YSc2Zr (Amm2) by r²SCAN => color coordinate L* 82, redness (a*) -1, b* coordinate in CIELAB colour space 2, C*ab 2
Pd₂TiSb (P4/mmm, No. 123) by r²SCAN => color coordinate L* 75, redness (a*) -2, b* coordinate in CIELAB colour space -1, C*ab 2
CoIrGa₂ (Fm3̄m, No. 225) by r²SCAN => color coordinate L* 79, redness (a*) 2, b* coordinate in CIELAB colour space 7, C*ab 8
BaMg₃Pt₂ (C2/m, No. 12) by r²SCAN => color coordinate L* 83, redness (a*) -3, b* coordinate in CIELAB colour space 14, C*ab 14